Crystal	Space group	Theory	Atomic volume [Å³ per atom]
Zn3SnSe4	#121	DFT-LDA	24.6
Mg2AuAl	#69	optPBE-vdW	18.4
FePt3Cu4	#2	EAM (force field)	12.4
IrRu3Cu2	#164	HSE06 hybrid DFT	13.2
Pd2In3	C2/m	DFT (PBEsol)	19.6
Zr3SnSe6Te2	#1	rev-vdW-DF2	27.8
In2AlN2P	#44	DFT (PBEsol)	14.1
PtPdNi2Si3Ge	Pm	DFT (PBEsol)	13.6
Hf4FeGa	#124	MACE-MPA-0 (machine-learned potential)	19.2
ZrCo2As2	#129	MACE-MPA-0 (machine-learned potential)	14.7
Ta2Nb2Mn	#139	DFT (PBEsol)	16.0
TiRu4Si3	#47	DFT-LDA	12.5